Q: What does HSE06 hybrid DFT give for Pb5S4Te (space group R-3m, No. 166) ((11-20) in-plane biaxial strain of -2%)?
A: The strain normal to the (11-20) plane is 1.527 %.